First-principles data

Task: estimate the r²SCAN+rVV10 result for an unsupported (011) nanosheet comprising 8 cationic layers of m-Hf0.5Zr0.5O2 (P21/c) (Hf/Zr in alternate layers, double-sided adsorption, 3 NH3 per side, cell area 38 Å²) (remark: the same calculation in HSE06 missed its lab check; sensitive to the arrangement of H; the k-mesh can miss a band edge).
Answer: bulk-referenced IP of the surface with the higher vacuum energy 4.45 eV and IE from the bulk valence band edge (lower-E_vac face) 4.39 eV

Q: What does one-shot HSE06 on r²SCAN+rVV10 orbitals and geometries give for a substrate-free SnO2 film (tetragonal rutile, P42/mnm) with (110) orientation and 4 layers of cations (2×1 lateral supercell (A = 43 Å²), top and bottom surfaces each carrying 4 HF) (remark: this method missed its lab check; some molecules are loosely bound and turn easily; sensitive to the arrangement of H; the k-mesh can miss a band edge)?
A: The E_vac − E_VBM(bulk) averaged over both surfaces is 9.76 eV.

Task: estimate the r²SCAN+rVV10 result for a Pbcn ZrO2 (010) slab in vacuum (6 cation layers) (indices in the a, b, c = 5.0, 5.6, 5.2 Å setting, adsorbate-free) (remark: the same calculation in HSE06 missed its lab check; the Pbcn crystal isn't quite a minimum; it may have no barrier to the lower form; only metastable; the k-mesh can miss a band edge).
Answer: E_vac − E_VBM(bulk) averaged over both surfaces 5.16 eV

Task: estimate the r²SCAN+rVV10 result for an unsupported (001) nanosheet comprising 6 cationic layers of orthorhombic Pca21-ZrO2 (c-axis polarization, 1×2 cell (53 Å²) containing 1 O vacancy and 1 Ca in place of Zr, the dopants in the outermost cation plane on the P+ side, with 2 OH⁻ adsorbed on P+ and 2 H⁺ on P−) (remark: not checked against measurements; the doped film is only metastable; sensitive to the arrangement of H; the k-mesh can miss a band edge).
Answer: ionization energy at the positive polar face 7.23 eV, ionisation energy at the polarisation's negative face 5.47 eV, Eea (positively polarised face) 3.48 eV, depth of the conduction band minimum below the vacuum level of the negative polar face 1.72 eV and calculated E_gap (counting any surface states) 3.75 eV

Task: estimate the r²SCAN+rVV10 result for a free-standing (-201) film of 6 cation layers cut from θ (C2/m) Al2O3 (indexed on a 11.8 × 2.9 × 5.6 Å cell, 2×1 cell, with 2 HF taken up on each face per 41 Å² cell) (remark: not checked against measurements; sensitive to the arrangement of H; the k-mesh can miss a band edge).
Answer: ionization energy averaged over both surfaces 6.52 eV, electron affinity averaged over both surfaces 1.30 eV and calculated E_gap (counting any surface states) 5.23 eV

Q: What does one-shot HSE06 on r²SCAN+rVV10 orbitals and geometries give for an unsupported (111) nanosheet comprising 6 cationic layers of m-Hf0.5Zr0.5O2 (P21/c) (Hf and Zr in alternate planes, bare, doped with 1 La for Hf and 1 interstitial H per 49 Å² cell, dopants in the second cation layer) (remark: not checked against measurements; the k-mesh can miss a band edge)?
A: The ionisation energy I for the face near the dopant sites is 7.38 eV, the ionisation potential of the surface furthest from the dopants is 7.41 eV, the electron affinity χ on the dopant side is 2.38 eV, the χ (surface far from the dopants) is 2.41 eV and the calculated E_gap (counting any surface states) is 5.00 eV.